Computed values

Compound  Symmetry  Case  Theory  Remark  Total (electronic + ionic) dielectric constant  expt.
wurtzite GaP  No. 186  (11-20)-plane biaxial strain: +0.5%  PBEsol  doubtful  12.4  unstrained GaP (cubic, F-43m): static permittivity = 11.1
high-pressure delta-V2O5  -  (010)-plane biaxial strain: +4.5%  r2SCAN  -  156.4  unstrained V2O5 (Pmmn): static permittivity = 13.8
CdMgSTe  No. 25  -  PBEsol  doubtful  9.2  -
Ba2MgCaSe4  No. 10  -  PBEsol  -  16.6  -